With DFT (r2SCAN), we obtain for orthorhombic Au2La3Zn3 in Cmcm an average atomic basin volume of lanthanum from Bader analysis of 24.3 Å3, an average atomic basin volume of gold from Bader analysis of 28.7 Å3 and an average atomic basin volume of zinc from Bader analysis of 21.7 Å3.
With r2SCAN+rVV10, we obtain for cubic AlTa4Te8 in F-43m an average Bader charge of Al of 1.94 e, an average Bader charge of Ta of 1.20 e and an average Bader charge of Te of -0.84 e.
With r2SCAN+rVV10, we obtain for orthorhombic BaHgSe2 in Pmc2_1 an effective mass of electrons along the crystallographic a axis of 0.20 m_0, a me* along b of 0.51 m_0 and an electron effective mass along [001] of 0.73 m_0.
Calculations on tetragonal I4PtRb2 in I4/mmm with r2SCAN+rVV10 yield a calculated SOC-corrected minimum direct gap of 1.40 eV.
Calculations on tetragonal CoNdSb2 in P4/nmm with DFT (r2SCAN) yield an elastic stiffness C11 of 139 GPa, an elastic stiffness C12 of 51.0 GPa, an elastic stiffness C13 of 44.4 GPa, an elastic stiffness C33 of 113 GPa, an elastic stiffness C44 of 38.8 GPa and an elastic stiffness C66 of 46.8 GPa.
Calculations on trigonal F9KRb3Zn2 in P-3m1 with DFT (r2SCAN) yield a density of states at the Fermi level of 0.27 per eV per atom.
With r2SCAN+rVV10, we obtain for monoclinic Ba6Cl2Se3Te in C2/m an average Bader charge of Ba of 1.33 e, an average Bader charge of Te of -1.52 e, an average Bader charge of Se of -1.53 e and an average Bader charge of Cl of -0.93 e.
Calculations on monoclinic C3Ti2W in C2/m with DFT (r2SCAN) yield a ratio of absorption cross-section to particle volume for a small sphere suspended in water at wavelengths of 400 to 700 nm of 12 μm²/μm³ and a ratio of absorption cross-section to particle volume for a small sphere suspended in water at wavelengths of 700 to 1350 nm of 8.9 μm²/μm³.